Q: What does DFT (r2SCAN) give for InAl₃N₄ in P4̄3m?
A: The crystallographic density D_x is 4.52 g cm⁻³, the energy above the convex hull of competing phases is 81 meV per atom and the cohesive energy of the solid is 5.21 eV per atom.

Q: What does DFT (r2SCAN) give for Heusler CuAuZn₂ in Fm3̄m?
A: The formation energy from the elements is -0.15 eV per atom.

Task: estimate the DFT (r2SCAN) result for the (101̄0) surface of CaGa₂N₂ in P6₃/mmc.
Answer: E_vac − E_VBM 2.62 eV

Q: What does DFT (r2SCAN) give for Re₆RuC in P6̄m2?
A: The G-modulus is 213 GPa and the Young modulus is 542 GPa.

Task: estimate the phonons at Γ and the response to a field (r2SCAN) result for InGa₁₂AlN₁₄ in Pmm2 (temperature: 300, bands: hse06, carriers: holes, doping: 19).
Answer: total (electronic + ionic) dielectric constant passed to AMSET 10.1 and effective polar optical phonon energy 89 meV

Task: estimate the DFT (r2SCAN) result for ZnSiSb₂ in I4̄2d.
Answer: ε_∞ (r2SCAN) 14.19

Q: What does HSEsol give for BaIn₄Se₇ in Pc?
A: The formation energy from the elements is -0.94 eV per atom.

Task: estimate the r2SCAN+rVV10 result for the (001) surface of KNaCu₆S₄ in Cm (remark: may be polar).
Answer: specific surface energy 0.57 J/m^2